Computed values

zinc-blende tantalum carbide, (110)-oriented surface, t_film = 10.1 Å | LDA | average distance from each atom to its closest neighbor 2.028 angstrom | film thickness measured between the outermost atomic centers 8.532 angstrom | shortest interatomic distance 1.997 angstrom
VScS2Se2 (P3m1), substitutional Br impurity at the S site (next to 3 V), substitution level 1/8 | vdW-DF-C09 | density of electronic states g(E) within roughly 0.4 eV on either side of the Fermi level 0.534 states/eV per atom | degree of spin polarisation around EF -11.97 % | net magnetic moment of the simulation cell (spin only) 2.097 μB | largest single-site spin moment (m_max) 0.549 μB
yttrium niobate (P21) | MACE-MPA-0 (machine-learned potential) (remark: without LO-TO splitting) | maximum zone-center phonon frequency (no LO-TO splitting) 721 1/cm; vs measured: YNbO4 (M fergusonite (monoclinic), C2/c): highest zone-centre phonon = 815 cm⁻¹ (powder, Raman-active modes only, Raman spectroscopy)
indium gallium arsenide In2Ga3As5 (C2), (100)-oriented surface, t_film = 18.5 Å | GGA-PBEsol | average distance from each atom to its closest neighbor 2.513 angstrom | film thickness measured between the outermost atomic centers 17.10 angstrom | shortest interatomic distance 2.433 angstrom